First-principles data

We ran HISS on the carbon–silicon complex (C_O–Si_Hf) in monoclinic HfO2 (4-fold Hf-coordinated O site, mean distance 2.20 Å, total magnetic moment 1 μB for q = -1 and 0 μB for q = -2) (remark: one charge is never the lowest (negative U)) and found that its mass-weighted atomic displacement between the relaxed -1 and -2 charge states is 2.62 amu^½ Å and its maximum ionic displacement between the -1 and -2 charge states is 0.13 Å.
We ran r2SCAN meta-GGA on a germanium-for-hafnium substitution (Ge_Hf) in Hf1 O4 Zr1 (space group Pc, monoclinic) (spin magnetic moments of 1 and 0 μB in charge states -1 and -2, respectively) (remark: one charge is never the lowest (negative U)) and found that its mass-weighted atomic displacement between the relaxed -1 and -2 charge states is 2.16 amu^½ Å and its maximum ionic displacement between the -1 and -2 charge states is 0.17 Å.
We ran HSE06 hybrid DFT on the germanium–sodium complex (Ge_Si–Na_i) in low quartz (SiO2) (N↑ − N↓ equivalent to 0 μB at q = +1 and 1 μB at q = 0, higher-lying local minimum at q = 0) (remark: one charge is never the lowest (negative U)) and found that its mass-weighted atomic displacement between the relaxed +1 and 0 charge states is 5.01 amu^½ Å and its maximum ionic displacement between the +1 and 0 charge states is 0.45 Å.
We ran HISS on Ge on Si's site next to Pt on Si's site in diamond cubic Si (space group Fd-3m) (net spin 0 μB at charge +2 and 1 μB at charge +1) (remark: the pair isn't bound at some charges) and found that its mass-weighted atomic displacement between the relaxed +2 and +1 charge states is 2.37 amu^½ Å and its maximum ionic displacement between the +2 and +1 charge states is 0.12 Å.